DFT results

With r2SCAN+rVV10, we obtain for Y3Ge5 (001) [Fdd2]/Sc2Si2O7 (110) [C2/m] a shortest distance across of 2.11 Å and an interface dipole of 0.228 eV.